Simulation summary

formula & space group & case & functional & remark & result \\
\hline
reaction SiH2I2* → SiH2I* + I* on Si-terminated IrSi(011) (axes b < a < c) precovered with 4.4 PF3 per nm² & - & 1.57 nm² cell & RPBE//rev-vdW-DF2 & not checked against measurements; an adsorbed state may be short-lived & Δ$_{r}$E for separately adsorbed species 0.94 eV \\
BPSG with an atomic ratio B:P:Si = 3:2:14 (modeled as Si$_{28}$B$_{6}$P$_{4}$O$_{75}$) & - & reaction Si-O + HBr → Si-Br + H-O of one molecule with one Si-O bond, at one 1.62 Å bond picked as typical, with the attacked Si bonded to 4 O, and the leaving O to 2 Si at an angle of 142° to the bond & r2SCAN+rVV10 & the glass is a bond-switching model; the attacked bond doesn't fully break & computed HOMO–LUMO gap of the transition-state cell at Γ 3.33 eV; computed E$_{g}$(Γ) of the product cell 4.57 eV \\
a-InGaZnO$_{4}$ (cooling rate 3 K/ps) & - & O atom (neighbours Ga at 1.80 Å (which has 2 O), Ga at 1.87 Å (4 O), In at 2.24 Å (6 O); 2.74 Å from the defect) at an O vacancy holding one H (charge 0; as H on metal; the missing O was bonded to 2 In and 1 Ga; nearest metals Ga at 1.7 Å, In at 2.0 Å, In at 2.4 Å, Ga at 3.3 Å and Zn at 3.4 Å) & LAK on r2SCAN geometries & not checked against measurements; a learned potential made the glass; it may ionize in a larger cell; this form is never the stable one in HSE06 & Fermi contact coupling A$_{iso}$ of ¹⁷O -19.5 MHz; oxygen-17 principal hyperfine parameter A of smallest magnitude -7.7 MHz; ¹⁷O hyperfine principal value (intermediate in magnitude) -8.4 MHz; ¹⁷O hyperfine principal value (largest in magnitude) -42.4 MHz \\
Y$_{2}$O$_{3}$ glass & - & reaction Y-O + NH3 → Y-NH2 + H-O of one molecule with one Y-O bond, at one 2.12 Å bond picked for a low transition state, with the attacked Y bonded to 5 O, and the leaving O to 4 Y at angles of 96°, 98° and 160° to the bond & r2SCAN on r2SCAN+rVV10 geometries & barely checked against measurements; a learned potential made the glass; other bonds change too; probably about 0.2 eV too low, to judge by coupled cluster on molecules; the search is unsure in glasses with a metal; next to no barrier is left with zero-point energy; the attacked bond doesn't fully break & activation barrier ΔE‡ referenced to the molecule's most stable precursor state at the bond 0.10 eV \\
HfO$_{2}$ & Pca2$_{1}$ & complex of silicon replacing hafnium and silicon replacing hafnium, charge -1, spin 1/2, about C1 symmetry, nucleus: O with 3 Hf at 2.05 to 2.19 Å, 2.74 Å from the atom with the most spin & r2SCAN on HSE06 geometries & this charge is never the stable one; the electron may be partly the host's own & e²qQ/h for ¹⁷O 1.78 MHz; Voronoi spin population of the atom 0.031 electrons \\
added K atom in a-W$_{64}$B$_{20}$N$_{16}$ & - & relaxed from the largest voids, mean over sites & r2SCAN & not checked against measurements; a learned potential made the glass & solution energy with bulk potassium as the reference state 4.39 eV \\
Q³ α-cristobalite SiO$_{2}$(101) surface (4.9 SiOH nm⁻²) & - & band of the antisymmetric Si-C stretch of CH3 bonded to Si (mixed with the motion of the slab's own bonds; rock of CH3 bonded to Si; 2 modes per cell) at the reacting site before the step O-SiMe3* + ZrCl4 → O-ZrCl3* + SiMe3Cl (earlier: SiMe3(NMe2) binds at O-H and loses NMe2 as HNMe2), 1.6 nm² cell & r2SCAN+rVV10 & less sure, as it couples to atoms that were held & participation of the named motion in the band 27 % \\
tetragonal TiSrO$_{3}$ & - & ruthenium replacing titanium, charge +1, spin 3/2, about C1 symmetry, nucleus: Sr with 12 O at 2.66 to 2.85 Å, 3.4 Å from the atom with the most spin, mean of 3 alike & HSE06 & some of the distortion may be the host's own & ⁸⁷Sr quadrupole coupling e²Qq/h 4.59 MHz; electric field gradient asymmetry parameter 0.77; Voronoi spin population of the atom 0.001 electrons \\
cubic SrTiO3 (Pm-3m) with Ta on 12.5% of the Ti sites (2.1×10²¹ cm⁻³) & - & periodic array of neutral dopants, at the undoped r2SCAN lattice, no spin-orbit coupling & TASK on r2SCAN geometries & not checked against measurements; forms that distort the whole host were lower & doping-induced valence band edge shift (aligned at the host cores) -0.184 eV; retained spectral weight at the valence band maximum (VBM) 99 %; Ta character at the top of the valence band 0.0 %; VB edge exchange splitting (minority spin minus majority spin) -0.011 eV; conduction-band shift ΔE$_{c}$ relative to the undoped crystal, aligned at the host cores 0.108 eV; conduction-band-edge spectral weight after doping 98 % \\
atomic I adsorbed on Ni-terminated δ-Ni$_{2}$Si(100) (axes b < a < c) precovered with 5.7 Cl per nm² & - & 1.05 nm² cell & rev-vdW-DF2 & - & smallest bond length between I of the adsorbate and Ni of the surface 2.49 Å \\
otherwise unpassivated GaN(10$\bar{1}$0) surface & - & reaction SiH4(g) + NH2* → NH(SiH3)* + H2(g) (exchange with a surface group; the molecule's Si atom gives one of its own H atoms to the leaving group, and takes the surface's) at a surface Ga atom, a neighbouring N bears H, 1.32 nm² cell & r2SCAN+rVV10 & not checked against measurements; a higher saddle may lie on the way; the reference surface relaxed to a lower form; the saddle covers only a later part of the step; the surface rearranged as it relaxed & ΔE‡ (from the start of the path) 2.60 eV; transition-state energy relative to the separated reactants 0.36 eV \\
hydroxylated (0001) surface of α-Al$_{2}$O$_{3}$ at a bridging OH coverage of 15.3 nm⁻² & - & band of the O-H stretch of weakly hydrogen-bonded OH bonded to two Al (2 modes per cell) at the reacting site before the step O-H* + (O)2MoF4* → (O)3MoF3* + HF (earlier: MoF6 binds at O-H and loses F as HF, then the grafted group loses F as HF to another O-H), 1.4 nm² cell & r2SCAN+rVV10 & such values missed their lab check in r2SCAN+rVV10 & harmonic frequency ω of the band's lowest-frequency mode 3790 cm⁻¹; harmonic vibrational frequency of the band's highest mode 3805 cm⁻¹ \\